Calculated properties

Compound & Space group & experiment & Theory & Computed E$_{gap}$ [eV] \\
\hline
USi3 & Pm-3m & band gap 0 eV (cubic, metallic, no gap) & r2SCAN & 0.0 \\
NaCuH3 & Pm-3m & - & r2SCAN & 0.0 \\
Na$_2$ThSb$_2$ & P$\bar{3}$m1 & - & HSE06 & 1.2 \\
perovskite ThTaN$_3$ & - & - & r2SCAN+rVV10 & 0.4 \\